amorphous-phase InGaZnO4, O atom (of a hydroxyl; neighbours Zn at 2.03 Å (which has 4 O), In at 2.19 Å (5 O), Zn at 2.42 Å (5 O); H at 0.977 Å; 0.98 Å from the defect) at interstitial H (charge +1; as a hydroxyl; nearest metals Ga at 2.3 Å, Zn at 2.5 Å, Zn at 2.5 Å, In at 2.6 Å and Zn at 2.7 Å), convolved with a 1 eV broadening function, energies calibrated on the observed peak of ZnO by r²SCAN with a full core hole (remark: not checked against measurements; a learned potential made the glass) => O K-edge XAS peak cross-section (1st of 2 peaks) 1.33 Mb, O K-edge absorption cross section at the 2nd of 2 peaks 0.92 Mb
amorphous Ga-Zn oxide (Ga:Zn = 5:1), O atom (bonded to 2 Ga and 1 Zn at 1.83 to 1.98 Å), defect-free, quenched sample 1 by HSE06 on r²SCAN geometries (remark: such values missed their lab check; a learned potential made the glass) => ¹⁷O quadrupole coupling C_Q (eQV_zz/h) 4.78 MHz
the gas-phase reaction Co(EtCp)2 → Co + [CH3][CH2][C]1[CH][CH][CH][CH]1[CH]1[CH][CH][CH][C]1[CH2][CH3] by PBE0-D3(BJ) (remark: not checked against measurements; a ground state's spin is unsure) => ΔH_rxn at 298 K 391.2 kJ/mol, reaction entropy ΔS at T = 298 K and p = 1 bar 156 J/(mol K)
CF/Cu(111), clean surface, 1.14 intact molecules per nm² by rev-vdW-DF2 (remark: the same calculation in r2SCAN+rVV10 missed its lab check) => binding energy to the surface (negative if bound) -3.40 eV